At the PBEsol level, an Au2Sb(11-20) slab (No. 194) (8.3 Å thick film) (remark: doubtful) shows a DOS near EF (about ±0.2 eV) of 0.489 states/eV per atom. According to PBEsol, a Cr_In center in thortveitite-type In2Ge2O7 (No. 12) (substituted fraction x = 1/6) has a cell spin magnetic moment of 3 Bohr magnetons and a maximum atom-resolved spin moment of 2.498 Bohr magnetons.